{"formula": "FeGaPt₂", "sg": "I4/mmm", "case": "neutral missing platinum atom (VPt), 32 atoms per supercell, pure elements as reference", "xc": "GGA-PBEsol", "defect formation energy [eV]": 1.6}
{"formula": "GaMgS₄Y", "sg": "Imma", "case": "neutral magnesium-on-gallium antisite (MgGa), 28 atoms per supercell, pure elements as reference", "xc": "GGA-PBEsol", "defect formation energy [eV]": -0.2}
{"formula": "AlInO₂", "sg": "R3̄m", "case": "neutral missing aluminum atom (VAl), 28 atoms per supercell, pure elements as reference", "xc": "AM05", "remark": "doubtful: it includes the strain energy of another functional's geometry", "defect formation energy [eV]": 10.6}
{"formula": "Al₄InSr₂Zn₃", "sg": "P4̄m2", "case": "neutral missing aluminum atom (VAl) (site 1 of 3), 30 atoms per supercell, pure elements as reference", "xc": "GGA-PBEsol", "defect formation energy [eV]": 1.6}
{"formula": "CdZn3Se2Te2", "sg": "Pmm2", "case": "neutral Zn vacancy (next to 4 Te), 32-atom cell, from the pure elements", "xc": "GGA-PBEsol", "defect formation energy [eV]": 2.1}
{"formula": "Ge₂NbTi₂", "sg": "P4/mbm", "case": "neutral missing germanium atom (VGe), 40 atoms per supercell, pure elements as reference", "xc": "HSE", "remark": "doubtful: it includes the strain energy of another functional's geometry", "defect formation energy [eV]": 3.5}
{"formula": "Lu₅Tl₃", "sg": "P6₃/mcm", "case": "neutral missing thallium atom (VTl), 32-atom supercell, Tl-rich conditions", "xc": "GGA-PBEsol", "defect formation energy [eV]": 2.2}
{"formula": "OSn₂Zr₆", "sg": "P4/mnc", "case": "neutral missing tin atom (VSn), 36 atoms per supercell, pure elements as reference", "xc": "BEEF-vdW", "remark": "doubtful: it includes the strain energy of another functional's geometry", "defect formation energy [eV]": 3.7}
{"formula": "Ga₂SrZn₃", "sg": "P6/mmm", "case": "neutral missing strontium atom (VSr), 36 atoms per supercell, pure elements as reference", "xc": "HSE", "remark": "doubtful: it includes the strain energy of another functional's geometry", "defect formation energy [eV]": 1.9}
{"formula": "Ca₂O₃V", "sg": "Immm", "case": "neutral vanadium-on-calcium antisite, 36 atoms per supercell, pure elements as reference", "xc": "DFT-LDA", "remark": "doubtful: it includes the strain energy of another functional's geometry", "defect formation energy [eV]": 3.5}
{"formula": "Pt₂RhY", "sg": "P4/mmm", "case": "neutral yttrium-on-platinum antisite (YPt), 32 atoms per supercell, pure elements as reference", "xc": "HSE", "remark": "doubtful: it includes the strain energy of another functional's geometry", "defect formation energy [eV]": -0.3}
{"formula": "Cd4Zn3S4Se3", "sg": "R3m", "case": "neutral Cd vacancy (site 1 of 4), 42-atom cell, from the pure elements", "xc": "PET-OMat-S (machine-learned potential)", "defect formation energy [eV]": 3.4}
{"formula": "Br₆Li₂Pd", "sg": "P3̄1m", "case": "neutral bromine-on-lithium antisite (BrLi), 27 atoms per supercell, pure elements as reference", "xc": "PET-OMat-S+D3(BJ) (machine-learned potential)", "defect formation energy [eV]": 5.0}
{"formula": "In₅S₇", "sg": "C2/m", "case": "neutral missing indium atom (VIn) (site 3 of 3), 36-atom supercell, S-rich conditions", "xc": "SOGGA", "remark": "doubtful: it includes the strain energy of another functional's geometry", "defect formation energy [eV]": -0.4}
{"formula": "FeMnSi₂", "sg": "P4/mmm", "case": "neutral iron-on-manganese antisite (FeMn), 32 atoms per supercell, pure elements as reference", "xc": "SevenNet-l3i5 (machine-learned potential)", "defect formation energy [eV]": -0.3}
{"formula": "HgSTeZn", "sg": "I2₁2₁2₁", "case": "neutral missing zinc atom (VZn), 32 atoms per supercell, pure elements as reference", "xc": "r²SCAN", "defect formation energy [eV]": 2.3}